Simulation summary

1. isolated Mn adatom on Rh(111) under 3% biaxial tensile strain: transition-state theory on r2SCAN+rVV10 with PBEsol's prefactor (remark: not checked against measurements; the slab's magnetism may be an artefact; only a scale, as the barrier is under 3 kT) jump rate per path along the easiest diffusion direction at 250 °C 1.4e+11 s⁻¹, jump rate per path along the easiest diffusion direction at 400 °C 2.7e+11 s⁻¹
2. ligand-exchange pathway from Ti(CH$_3$)Cl$_3$ + AlH(CH$_3$)$_2$ to TiH(CH$_3$)Cl$_2$ + Al(CH$_3$)$_2$Cl in the gas phase: collision-limit rate theory on PW6B95-D3(BJ)//ωB97X-D3(BJ) (remark: not checked against measurements; no saddle was found, and the real rate may be far lower) log10 of an upper bound on the high-pressure-limit rate coefficient in cm³ molecule⁻¹ s⁻¹ at 100 °C -11.4, log10 of an upper bound on the high-pressure-limit rate coefficient in cm³ molecule⁻¹ s⁻¹ at 200 °C -10.8, log10 of an upper bound on the high-pressure-limit rate coefficient in cm³ molecule⁻¹ s⁻¹ at 300 °C -10.4, log10 of an upper bound on the high-pressure-limit rate coefficient in cm³ molecule⁻¹ s⁻¹ at 400 °C -10.2
3. diamond(100)-2×1 with two H per surface dimer, one on each atom, etch step (*C)2CH2 + H(g) → (*C)CH3 + *C• (H• breaking the C-C back bond; once the site has reacted with 1 H2), lateral cell area of 1.01 nm²: rev-vdW-DF2//r2SCAN+rVV10 (remark: not checked against measurements) E$_{ads}$ before reaction (negative = bound) -0.10 eV, reaction energy referenced to the separated reactants -0.04 eV
4. amorphous In2O3, In atom (bonded to 4 O; 3.37 Å from the defect) at an O vacancy holding one H (charge +1; as H on metal; the missing O was bonded to 4 In; nearest metals In at 2.1 Å, In at 2.1 Å, In at 2.4 Å, In at 2.5 Å and In at 3.5 Å): r2SCAN (remark: such values missed their lab check, which had only other elements; a learned potential made the glass) ¹¹⁵In quadrupolar coupling constant C_Q 272 MHz, electric field gradient asymmetry parameter 0.82
5. InGaZnO$_4$ with an amorphous structure, reaction In-O + H2 → In-H + H-O of one molecule with one In-O bond, for one 2.09 Å bond chosen for a low-energy transition state, attacked In bonded to 5 O, leaving O bonded to 1 Zn and 2 In at 93° and 132° to that bond: PBE0-D3(BJ) on r2SCAN+rVV10 geometries (remark: a learned potential made the glass; reducing the cations instead may be far more favourable) calculated HOMO–LUMO gap of the transition-state cell at Γ 3.25 eV, calculated Γ–Γ gap of the periodic cell in the product configuration 3.07 eV
6. m-zirconium oxide, Co$_\text{Zr}$, charge +2, spin 5/2, about C1 symmetry, nucleus: Zr with 7 O at 2.02 to 2.28 Å, 3.93 Å from the atom with the most spin: PBEsol on HSE06 geometries (remark: hardly checked against measurements for such a metal; a lower, rearranged state exists; the ground state is unsure; another electronic state than HSE06's; the isotropic part is numerically unsure by about 3 MHz; the isotropic part lacks core polarization) ⁹¹Zr Fermi contact term A$_{iso}$ 2.11 MHz
7. interstitial O near the interface of amorphous HfO2 on amorphous InGaZn4O7, 0.5 Å into the amorphous InGaZn4O7 from interface 1, bonded to 2 O at charge +2, bonded to 2 Hf + 1 Zn at charge -2, Fermi level at the VBM of amorphous InGaZn4O7, against O2 molecules: r2SCAN (remark: one site in one model; its depth differs with its charge; not checked against measurements) formation energy of the +2 charge state 0.12 eV, formation energy of the +1 charge state 0.64 eV
8. HfO2 in Pca21, Mg on Hf's site next to Y on Hf's site, in its lowest form at each charge: HSE06 (remark: the pair may not be bound; not checked against measurements) formation energy relative to the unstrained crystal at -1.5% hydrostatic volume strain, charge -3, Fermi energy at the valence band edge 224 meV, formation energy relative to the unstrained crystal at +1.5% hydrostatic volume strain, charge -3, Fermi energy at the valence band edge -215 meV, E$_{form}$(ε$_{biax}$ = -2%) − E$_{form}$(ε$_{biax}$ = 0), (001) plane, q = -3, E$_F$ = E$_V$ 256 meV, E$_{form}$(ε$_{biax}$ = +2%) − E$_{form}$(ε$_{biax}$ = 0), (001) plane, q = -3, E$_F$ = E$_V$ -351 meV, ΔE$_f$ (q = -3, E$_F$ = E$_{VBM}$) at -1% strain under uniaxial stress along [100] -6 meV, ΔE$_f$ (q = -3, E$_F$ = E$_{VBM}$) at +1% strain under uniaxial stress along [100] 0 meV
9. amorphous In-Ga-Zn-O (In:Ga:Zn = 2:3:1), O atom (bonded to 1 In and 2 Ga; 3.48 Å from the defect) at interstitial H (charge -1; as a hydroxyl; nearest metals Ga at 2.3 Å, Zn at 2.5 Å, In at 2.6 Å, Ga at 3.1 Å and In at 3.1 Å): r2SCAN (remark: not checked against measurements; a learned potential made the glass; metals trap two of the electrons, and in HSE06 such forms are almost never as stable as charge +1; includes a lasting rearrangement of the glass; without the cell's charged background, about 0.2 eV higher per unit of positive charge; with the core hole its sign may differ) initial-state oxygen 1s core-electron binding energy minus its mean value in the film without defects 0.14 eV, initial-state oxygen 1s core-electron binding energy minus that of the same atom without the defect -0.06 eV
10. gas-phase reaction CH3CH2N(CH3)CH3 → HN(CH3)2 + C2H4: PBE0-D3(BJ) (remark: not checked against measurements) reaction enthalpy at 298 K 99.9 kJ mol⁻¹, ΔS$_{rxn}$ (298 K, 1 bar) 158 J/(mol K)
11. silicon (100) (clean p(2×2) buckled-dimer starting surface, added fluorine coverage 13.5 nm⁻²), one impact of a neutral 25 eV Kr atom, projectile launched perpendicular to the surface, aimed to miss fluorine at height 1.0 Å by 0.72 Å and silicon at depth 0.2 Å by 1.81 Å, 0 K substrate, negative depths lie above the highest host atom: r2SCAN molecular dynamics (remark: the total energy wasn't well conserved; one trajectory, not a mean) net potential-energy increase ΔE$_p$ after 1.3 fs -0.01 eV, net potential-energy increase ΔE$_p$ after 9.8 fs 0.11 eV, net potential-energy increase ΔE$_p$ after 18.5 fs 1.34 eV, net potential-energy increase ΔE$_p$ after 27.7 fs 5.77 eV, net potential-energy increase ΔE$_p$ after 29.8 fs 6.53 eV, net potential-energy increase ΔE$_p$ after 40.2 fs 5.49 eV
12. a-In-Zn-O (cation ratio In:Zn = 1:2), O atom (bonded to 2 In and 2 Zn at 2.03 to 2.26 Å), quenched sample no. 3, free of defects: HSE06 on r2SCAN geometries (remark: such values missed their lab check; a learned potential made the glass; the sign means little, as η is near 1) nuclear quadrupole coupling constant C_Q of ¹⁷O -1.88 MHz
13. otherwise clean Si$_{0.5}$Ge$_{0.5}$(001)-(2×1) coherently strained to Si (−2.0% strain), reaction CH2* → CH* + H* (decomposition of an adsorbed fragment; the group's H moves to a surface Si atom that is two bonds from its site) bridging the two atoms of one dimer (Si and Si), 2.36 nm² slab cell: r2SCAN+rVV10 (remark: not checked against measurements; one random arrangement of the alloy) reaction energy ΔE 0.50 eV, energy of reaction to the product, lowest-energy site found 0.44 eV
14. a single S adatom on Ir(100): PBEsol (remark: the same calculation in r2SCAN+rVV10 missed its lab check on barriers) hopping diffusion barrier E$_{hop}$ along the lowest-barrier direction 1.010 eV
15. SiO$_2$ in the α-cristobalite phase with 4.9 F atoms per nm² on its (101) facet, recoil ejection of SiF from the surface, kick 50° from the outward normal at a random open azimuth to the group SiF as a whole, which has 3 Si-O bonds to the surface and whose Si lies 1.45 Å below the highest atom, 1.63 nm² cell at 0 K, one trajectory after a recoil of 29.55 eV: r2SCAN molecular dynamics Δz(SiF, t = 90.76 fs) 3.51 Å
16. amorphous In-Ga-Zn-O (In:Ga:Zn = 2:1:2), Zn atom (bonded to 4 O at 1.89 to 2.11 Å), quenched sample no. 5, free of defects: r2SCAN (remark: such values missed their lab check; a learned potential made the glass) ⁶⁷Zn NMR quadrupolar coupling parameter C_Q 24.8 MHz, electric field gradient asymmetry parameter 0.80
17. sapphire (aluminium oxide), Ni$_\text{Al}$, net charge -1, spin quantum number 1, approx. C3 local symmetry: DD-PBE0 on HSE06 geometries summed spin population Σρ(Al) 0.00 electrons, summed spin population Σρ(Ni) 1.75 electrons, summed spin population Σρ(O) 0.25 electrons
18. first intermediate in the aqueous cleavage of the Ti-N bond of TiF3-NHTi(OH)3 (a cluster model of the oxidised surface of a nitride of Ti) by HF with H3O⁺, 3 further explicit waters, etchant at 1 mol/L, its parts already together, a path on which the metal first binds the new group; at this point: with the bond whole and a new group other than water on the metal: B3LYP-D4/C-PCM Ti(central)–N(leaving) bond length 2.170 Å, new-bond length d(Ti–O) 1.784 Å, new bond–leaving group bond angle 95 deg
19. a single Al adatom on Ru(0001) under 3% of biaxial compression: transition-state theory on RPBE with r2SCAN+rVV10's prefactor (remark: not checked against measurements) jump rate per path along the easiest diffusion direction at 25 °C 3.2e+10 s⁻¹, jump rate per path along the easiest diffusion direction at 100 °C 8.1e+10 s⁻¹
20. decomposition of C$_2$H$_6$* to C$_2$H$_5$* and H* on the Sc/Si-terminated (010) surface of ScSi indexed with c < a < b: r2SCAN+rVV10//rev-vdW-DF2 (remark: the same calculation in rev-vdW-DF2 missed its lab check) E$_a$ from the adsorbed reactant 1.17 eV, transition-state energy referenced to the vapor-phase reactant 0.78 eV
21. ligand exchange reaction [Zn(C$_6$H$_5$N$_3$)(H$_2$O)$_5$]²⁺ + C$_6$H$_5$N$_3$ → [Zn(C$_6$H$_5$N$_3$)$_2$(H$_2$O)$_4$]²⁺ + H$_2$O in water, ligand, in any protonation state: benzotriazole: LC-ωPBE-D3(BJ)/SMD//B3LYP-D4 with no outer waters (remark: the same calculation in ωB97M-V/SMD missed its lab check; the method's mean absolute error on like measurements is 10.4 log units) decadic logarithm of the complexation constant at 25 °C 2.2
22. reaction SiH2SiH2* → 2 SiH2* on Si-terminated ZrSi2(021) (axes c < a < b): harmonic transition-state theory on optB88-vdW//rev-vdW-DF2 (remark: the same calculation in rev-vdW-DF2 missed its lab check on barriers; a much lower path may exist) log10 k$_f$(200 °C) in s⁻¹ -3.9, log10 k$_f$(300 °C) in s⁻¹ -0.9, log10 k$_f$(400 °C) in s⁻¹ 1.2, log10(k$_{rev}$/s⁻¹) at 300 °C, per site at unit coverages 2.1
23. N-site-doped AlN (P63mc, [S]/([S]+[N]) = 2.78%, N_S = 1.3×10²¹ cm⁻³), q = 0 dopants in a periodic supercell, undoped-host r2SCAN lattice parameters, site symmetry C$_s$, scalar-relativistic: LAK on r2SCAN geometries (remark: not checked against measurements; other states lie between the host-like edges) calculated change in E$_g$ with doping (host-like valence edge to host-like conduction edge) 0.062 eV
24. stibnite Sb2S3 in Pnma, Zr on Sb's site, on the 4c site with 5 S neighbours at a mean 2.70 Å, with the pure elements as reservoirs: r2SCAN+rVV10 with HSE06 band edges (remark: a lower state may be missing; not checked against measurements) defect formation energy with E$_F$ halfway between the VBM and CBM -3.82 eV, lowest-formation-energy charge state at midgap 1 e